Simulation summary

compound; symmetry; system; theory; remark; result
RuAl (ruthenium monoaluminide); Pm-3m, no. 221; vacancy-mediated Ni diffusion, replacing ruthenium, with a ruthenium-site vacancy as its partner; optB86b-vdW on r2SCAN geometries; "not checked against measurements; activation energies built on it missed their lab check"; "migration barrier in all three dimensions 2.28 eV; E_saddle,max (solute hops) − E_min (solute–vacancy pair) 2.00 eV"
Si adatom on Ru/Si-terminated Pnma Ru2Si(100); -; unreconstructed surface, lowest-energy termination; GGA-PBEsol; "the same calculation in r2SCAN missed its lab check on pure metals' adatoms; this ideal face wouldn't be stable in equilibrium"; "activation energy for migration along [010] 1.39 eV; migration barrier perpendicular to [010] 1.60 eV"
diffusion of the interstitial H along the Σ5 (310)[001] symmetric tilt grain boundary in diamond-cubic Si; -; q = 0 e; HSE06 hybrid DFT; not checked against measurements; "migration energy barrier in the [001] direction 0.65 eV; migration energy barrier in the [1-30] direction 0.55 eV; excess migration barrier over bulk for the easiest direction 0.15 eV; migration barrier in the easiest direction minus the bulk's, plus the segregation energy -0.36 eV"
Ta4N5; I4/m, no. 87; Al hopping between interstitial positions; RPBE on r2SCAN geometries; not checked against measurements; "diffusion barrier along [001] 4.51 eV; upper limit on the migration energy for diffusion in all three dimensions 4.83 eV; dissolution energy of Al at the rate-limiting saddle point (reference: bulk aluminum) 5.31 eV"
RhSi (rhodium monosilicide); P213, no. 198; Si vacancy; r2SCAN meta-GGA; this method missed its lab check on diffusion in compounds; "migration barrier 0.69 eV; activation energy for diffusion (formation + migration), stoichiometric crystal at 300 °C 1.83 eV"
Ni vacancy on Al/Ni-terminated D513 Ni2Al3(11-20); -; ideal, unreconstructed surface; GGA-PBEsol; "the same calculation in r2SCAN missed its lab check on pure metals' adatoms; a lower path may exist; this ideal face wouldn't be stable in equilibrium"; "activation energy for migration along [001] 1.99 eV; effective diffusion barrier along [001], formation energy plus migration barrier, stoichiometric crystal at 300 °C 2.16 eV"
diffusion of the interstitial N in bulk θ-CuAl2; -; -; GGA-PBEsol; not checked against measurements; migration energy 1.55 eV
Al3V (vanadium trialuminide); I4/mmm, no. 139; Al self-interstitial, D0_22 structure; r2SCAN meta-GGA; "this method missed its lab check on diffusion in compounds; uses lower magnetic states in which it wasn't relaxed"; "activation energy for migration within the ab plane 0.89 eV; sum of defect formation energy and basal-plane migration barrier, stoichiometric crystal at 300 °C 6.02 eV"